First-principles data

[LAK on r²SCAN geometries] underdense amorphous InGaZnO4 of density 5.53 g/cm³, O atom (bonded to 2 In and 1 Zn at 1.97 to 2.07 Å), pristine, quenched model 6 (remark: such values missed their lab check; a learned potential made the glass): ¹⁷O quadrupolar coupling constant C_Q = 4.32 MHz
[DLPNO-CCSD(T)/CBS//B3LYP-D4 plus ωB97M-V/SMD solvation] aqueous reaction H3PO4 + Al(OH)2(OAl(OH)2(H2O))(H2O) → P(O)(OH)2(OAl(OH)2(H2O)) + Al(OH)3(H2O), 1 molar in pure water, molecules treated as undissociated, explicit solvent omitted (remark: checked against only a few measurements): free energy of reaction ΔG_r (T = 25 °C) = -4.8 kJ/mol
[r²SCAN+rVV10] amorphous Al2O3 with 7.2 OH per nm², MoO2Cl2 adsorbed on a full inhibitor layer of butylphosphonic acid (bound by BuPO3H2 + OH* → PC4H10O3* + H2O; 5.4 per nm²), 1.11 nm² cell (remark: not checked against measurements; one patch of a glass that a learned potential made; the reference layer relaxed to a lower form; the slab has a lower form): E_ads of the molecule (negative = bound) = -0.44 eV
[HSE06 (relaxed in HSE06)] fluorine substituting for oxygen in amorphous indium zinc oxide with In:Zn = 1:2, at an O site originally bonded to Zn at 1.93 Å, Zn at 2.07 Å, Zn at 2.07 Å, Zn at 2.15 Å, Zn at 2.16 Å (remark: a learned potential made the glass; not checked against measurements; one site in one model): ΔE for filling V_O with ½F2 (q = 0 → +1, E_F = E_CBM, negative if favorable) = -4.36 eV, ΔE for filling V_O with ½F2 (q = +2 → +1, E_F = E_CBM, negative if favorable) = -2.98 eV